Compound & lab value & Theory & Remark & Result \\
\hline
P-6m2 GaSe(0001) on P-3m1 CaI2(0001) & - & r²SCAN+rVV10 with HSE06 band edges & - & valence band offset (GaSe relative to CaI$_2$) 1.43 eV; conduction band offset (GaSe relative to CaI$_2$) -1.07 eV \\
rhombohedral CdCl$_2$(0001)/rhombohedral SbI$_3$(0001) junction & - & r²SCAN+rVV10 with HSE06 band edges & - & valence band offset (CdCl$_2$ relative to SbI$_3$) -2.59 eV; conduction band offset (CdCl$_2$ relative to SbI$_3$) 0.0845 eV \\
cubic BaZrO$_3$(110)/spinel ZnCr$_2$O$_4$(110) junction, lattice match 2 & - & r²SCAN+rVV10 with HSE06 band edges & - & valence band offset (BaZrO$_3$ relative to ZnCr$_2$O$_4$) -1.24 eV; conduction band offset (BaZrO$_3$ relative to ZnCr$_2$O$_4$) -0.822 eV \\
hexagonal MoTe$_2$(0001)/trigonal Pr$_2$O$_3$(0001) junction & - & r²SCAN+rVV10 with HSE06 band edges & 4f levels left out & valence band offset (MoTe$_2$ relative to Pr$_2$O$_3$) 1.63 eV; conduction band offset (MoTe$_2$ relative to Pr$_2$O$_3$) -2.35 eV \\
orthorhombic CaZrO$_3$(010)/double perovskite Ca$_3$WO$_6$(001) junction & - & r²SCAN+rVV10 with HSE06 band edges & - & valence band offset (CaZrO$_3$ relative to Ca$_3$WO$_6$) 0.133 eV; conduction band offset (CaZrO$_3$ relative to Ca$_3$WO$_6$) 1.15 eV \\
cubic CuI(111)A/trigonal SrZn$_2$P$_2$(0001) junction & - & r²SCAN+rVV10 with HSE06 band edges & - & valence band offset (CuI relative to SrZn$_2$P$_2$) 0.296 eV; conduction band offset (CuI relative to SrZn$_2$P$_2$) 1.41 eV \\
cubic BaO(100)/orthorhombic AlInN$_2$(100) [wurtzite (11-20)] junction & - & r²SCAN+rVV10 with HSE06 band edges & - & valence band offset (BaO relative to AlInN$_2$) -1.66 eV; conduction band offset (BaO relative to AlInN$_2$) -0.953 eV \\
cubic Na$_2$Se(111)/palmierite-type Ba$_3$P$_2$O$_8$(0001) junction & - & r²SCAN+rVV10 with HSE06 band edges & - & valence band offset (Na$_2$Se relative to Ba$_3$P$_2$O$_8$) 1.92 eV; conduction band offset (Na$_2$Se relative to Ba$_3$P$_2$O$_8$) -2.19 eV \\
Pm-3m SrTiO3(100) on Pm-3m SrMnO3(100) & - & r²SCAN+rVV10 with HSE06 band edges & - & valence band offset (SrTiO$_3$ relative to SrMnO$_3$) -0.188 eV; conduction band offset (SrTiO$_3$ relative to SrMnO$_3$) 1.20 eV \\
cubic YN(100)/C-type Ho$_2$O$_3$(100) junction & - & r²SCAN+rVV10 with HSE06 band edges & 4f levels left out & valence band offset (YN relative to Ho$_2$O$_3$) 2.93 eV; conduction band offset (YN relative to Ho$_2$O$_3$) -1.55 eV \\
cubic KMgF$_3$(110)/orthorhombic LaFeO$_3$(100) junction & - & r²SCAN+rVV10 with HSE06 band edges & - & valence band offset (KMgF$_3$ relative to LaFeO$_3$) -3.93 eV; conduction band offset (KMgF$_3$ relative to LaFeO$_3$) 2.21 eV \\
I41/a CaWO4(101) on P63mc ZnO(10-10) & - & r²SCAN+rVV10 with HSE06 band edges & - & valence band offset (CaWO$_4$ relative to ZnO) -1.23 eV; conduction band offset (CaWO$_4$ relative to ZnO) 1.83 eV \\
P63mc GaN(10-10) on P42/nmc ZrO2(101), fit 2 & the interface of GaN with ZrO2: valence band offset 1 eV (GaN's edge is the higher, film, ZrO2 by atomic layer deposition, XPS), conduction band offset 1.2 eV (ZrO2's edge is the higher, film, ZrO2 by atomic layer deposition, XPS) & r²SCAN+rVV10 with HSE06 band edges & - & valence band offset (GaN relative to ZrO$_2$) 2.05 eV; conduction band offset (GaN relative to ZrO$_2$) -0.444 eV \\
trirutile MgSb$_2$O$_6$(001)/cubic Si(111) junction & - & r²SCAN+rVV10 with HSE06 band edges & - & valence band offset (MgSb$_2$O$_6$ relative to Si) -2.92 eV; conduction band offset (MgSb$_2$O$_6$ relative to Si) -0.760 eV \\
R-3m RbLuO2(0001) on R-3m RbDyO2(0001), fit 2 & - & r²SCAN+rVV10 with HSE06 band edges & 4f levels left out & valence band offset (RbLuO$_2$ relative to RbDyO$_2$) 0.0154 eV; conduction band offset (RbLuO$_2$ relative to RbDyO$_2$) 0.149 eV \\
cubic SrS(100)/tetragonal Ba$_3$In$_2$O$_6$(001) junction & - & r²SCAN+rVV10 with HSE06 band edges & - & valence band offset (SrS relative to Ba$_3$In$_2$O$_6$) 1.08 eV; conduction band offset (SrS relative to Ba$_3$In$_2$O$_6$) 2.38 eV \\
hexagonal GaS(0001)/rhombohedral In$_6$WO$_{12}$(0001) junction & - & r²SCAN+rVV10 with HSE06 band edges & - & valence band offset (GaS relative to In$_6$WO$_{12}$) 1.45 eV; conduction band offset (GaS relative to In$_6$WO$_{12}$) 0.00682 eV \\
cubic SrF$_2$(110)/monoclinic LaTaO$_4$(100) junction & - & r²SCAN+rVV10 with HSE06 band edges & - & valence band offset (SrF$_2$ relative to LaTaO$_4$) -2.78 eV; conduction band offset (SrF$_2$ relative to LaTaO$_4$) 1.30 eV \\
tetragonal SnO$_2$(110)/tetragonal TeO$_2$(101) junction & - & r²SCAN+rVV10 with HSE06 band edges & - & valence band offset (SnO$_2$ relative to TeO$_2$) -1.10 eV; conduction band offset (SnO$_2$ relative to TeO$_2$) -2.37 eV \\
trigonal HfS$_2$(0001)/InSe(0001) [P6$_3$/mmc] junction & - & r²SCAN+rVV10 with HSE06 band edges & - & valence band offset (HfS$_2$ relative to InSe) -0.868 eV; conduction band offset (HfS$_2$ relative to InSe) -0.144 eV \\
tetragonal ZnF$_2$(101)/orthorhombic Ca$_2$SnO$_4$(010) junction, lattice match 2 & - & r²SCAN+rVV10 with HSE06 band edges & - & valence band offset (ZnF$_2$ relative to Ca$_2$SnO$_4$) -1.58 eV; conduction band offset (ZnF$_2$ relative to Ca$_2$SnO$_4$) 0.103 eV \\
cubic Li$_2$Te(111)/antifluorite Na$_2$Te(111) junction & - & r²SCAN+rVV10 with HSE06 band edges & - & valence band offset (Li$_2$Te relative to Na$_2$Te) -0.0414 eV; conduction band offset (Li$_2$Te relative to Na$_2$Te) 0.159 eV \\
palmierite-type Ba$_3$V$_2$O$_8$(01-12)/orthorhombic MoO$_3$(100) junction & - & r²SCAN+rVV10 with HSE06 band edges & - & valence band offset (Ba$_3$V$_2$O$_8$ relative to MoO$_3$) 1.94 eV; conduction band offset (Ba$_3$V$_2$O$_8$ relative to MoO$_3$) 4.08 eV \\
Fm-3m LiI(110) on F-43m ScNiBi(110), fit 2 & - & r²SCAN+rVV10 with HSE06 band edges & - & valence band offset (LiI relative to ScNiBi) -3.52 eV; conduction band offset (LiI relative to ScNiBi) 1.24 eV \\
trigonal SiO$_2$(10-10)/hexagonal BeO(0001)B junction, lattice match 3 & - & r²SCAN+rVV10 with HSE06 band edges & - & valence band offset (SiO$_2$ relative to BeO) -0.618 eV; conduction band offset (SiO$_2$ relative to BeO) -2.35 eV \\
Fm-3m KCl(100) on R3m KBrO3(11-20) & - & r²SCAN+rVV10 with HSE06 band edges & - & valence band offset (KCl relative to KBrO$_3$) -0.0736 eV; conduction band offset (KCl relative to KBrO$_3$) 1.74 eV \\
trigonal Nd$_2$O$_2$Se(01-11)/cubic SrSe(100) junction & - & r²SCAN+rVV10 with HSE06 band edges & 4f levels left out & valence band offset (Nd$_2$O$_2$Se relative to SrSe) -0.00711 eV; conduction band offset (Nd$_2$O$_2$Se relative to SrSe) 0.0357 eV \\
rock-salt KF(100)/cubic Mg$_3$NF$_3$(100) junction & - & r²SCAN+rVV10 with HSE06 band edges & - & valence band offset (KF relative to Mg$_3$NF$_3$) -4.92 eV; conduction band offset (KF relative to Mg$_3$NF$_3$) -2.00 eV \\
tetragonal ZrO$_2$(101)/rhombohedral Sb$_2$Te$_2$Se(0001) junction & - & r²SCAN+rVV10 with HSE06 band edges & - & valence band offset (ZrO$_2$ relative to Sb$_2$Te$_2$Se) -3.40 eV; conduction band offset (ZrO$_2$ relative to Sb$_2$Te$_2$Se) 2.08 eV \\
tetragonal AgAlS$_2$(101)/rhombohedral InGaZnO$_4$(11-20) junction & - & r²SCAN+rVV10 with HSE06 band edges & - & valence band offset (AgAlS$_2$ relative to InGaZnO$_4$) 1.49 eV; conduction band offset (AgAlS$_2$ relative to InGaZnO$_4$) 1.69 eV \\
cubic LiBr(100)/loellingite FeAs$_2$(101) junction & - & r²SCAN+rVV10 with HSE06 band edges & - & valence band offset (LiBr relative to FeAs$_2$) -2.43 eV; conduction band offset (LiBr relative to FeAs$_2$) 2.38 eV \\
Fm-3m Li2Te(111) on Pnma PbBr2(001) & - & r²SCAN+rVV10 with HSE06 band edges & - & valence band offset (Li$_2$Te relative to PbBr$_2$) 1.88 eV; conduction band offset (Li$_2$Te relative to PbBr$_2$) 1.28 eV \\